Simulation summary

Calculations on GaN, layered hexagonal, buckling suppressed by constraint, cation-site dopants Zn (16.7%) and Ti (16.7%) (lattice-matched in plane to wurtzite (0001), biaxially strained by 0%, one SQS supercell (Ga32Zn8Ti8N48)) with HSE06 on r2SCAN+rVV10 geometries (remark: not checked against measurements) yield a highest occupied level with respect to that of the wurtzite film, using the anions for alignment of 0.16 eV and an E_CBM − E_CBM(wurtzite film), aligned at the anions of -0.01 eV.

With HSE06 on r2SCAN+rVV10 geometries, we obtain for Gd-doped layered hexagonal GaN (33.3% of cation sites, layers held flat) (lattice-matched in plane to wurtzite (0001), biaxially strained by -1%, one SQS supercell (Ga32Gd16N48)) (remark: not checked against measurements; 4f levels left out) a highest occupied level with respect to that of the wurtzite film, using the anions for alignment of 0.42 eV and an E_CBM − E_CBM(wurtzite film), aligned at the anions of -0.15 eV.

Calculations on AlN, layered hexagonal, buckling suppressed by constraint, cation-site dopants Zn (16.7%) and Si (16.7%) (lattice-matched in plane to wurtzite (0001), biaxially strained by +2%, one SQS supercell (Al32Zn8Si8N48)) with HSE06 on r2SCAN+rVV10 geometries (remark: not checked against measurements) yield a highest occupied level with respect to that of the wurtzite film, using the anions for alignment of 0.77 eV and an E_CBM − E_CBM(wurtzite film), aligned at the anions of 0.67 eV.